Simulation summary

At the PBEsol level, tetragonal Be₂Co₂Si (No. 139) shows a lowest optical vibration at Γ of 197 cm⁻¹, a highest vibration at Γ, without the longitudinal shift of 581 cm⁻¹ and a root-mean-square frequency of the vibrations of 363 cm⁻¹.
According to r2SCAN+rVV10, Pb4MgSeS4 (P3m1) has a lowest optical vibration at Γ of 25 cm⁻¹, a highest vibration at Γ, with the longitudinal shift of 420 cm⁻¹ and a mean frequency of the polar vibrations of 80 cm⁻¹.
At the r2SCAN+rVV10 level, monoclinic P₃PaSr₂ (No. 12) shows a lowest optical vibration at Γ of 91 cm⁻¹, a highest vibration at Γ, with the longitudinal shift of 314 cm⁻¹ and a mean frequency of the polar vibrations of 194 cm⁻¹.
According to r2SCAN+U, monoclinic CuNa₂O₄Zr (No. 12) has a lowest optical vibration at Γ of 131 cm⁻¹.